Computed values

Fe2Ni3Rh (Cmmm) / r2SCAN meta-GGA / electrons per atom (filled shells, Fe 3d) 6.6 / band centre from the Fermi level (filled shells, Fe 3d) -3.45 eV / electrons per atom (filled shells, Ni 3d) 8.8 / band centre from the Fermi level (filled shells, Ni 3d) -2.36 eV / electrons per atom (filled shells, Rh 4d) 8.4 / band centre from the Fermi level (filled shells, Rh 4d) -3.13 eV
Na2OsCdH6 (P-3m1) / r2SCAN meta-GGA / volume 13.1 Å³/atom
RbBiGeS4 (P21/c) / HSE06 hybrid DFT / calculated least direct gap 2.71 eV / calculated band gap with spin-orbit coupling 2.17 eV / calculated least direct gap with spin-orbit coupling 2.31 eV [experiment: RbBiGeS4 (monoclinic): band gap = 2.23 eV]
RbMnSnBr5 (C2/c) / r²SCAN+U+rVV10 / magnetic moment 0.00 μB/atom
BaSeO4 (Pnma) / r2SCAN meta-GGA / electron mass (along b) 0.56 m_e / electron mass (along c) 0.58 m_e / electron mass (along a) 0.61 m_e
ScPdCuSn (F-43m) / r2SCAN meta-GGA / formation energy -0.63 eV/atom
Hf2ZnSb (P21/m) / r2SCAN meta-GGA / colour CIELAB (L*) 73 / colour CIELAB (a*) 0.00 / colour CIELAB (b*) 0.00 / colour CIELAB (C*) 0.00
InSe (I4/mcm) / r²SCAN+rVV10 / electrons per atom (filled shells, In 5s) 1.4 / band centre from the valence band top (filled shells, In 5s) -4.70 eV / electrons per atom (filled shells, In 5p) 1.3 / electrons per atom (filled shells, Se 4p) 4.5 / band centre from the valence band top (filled shells, Se 4p) -3.21 eV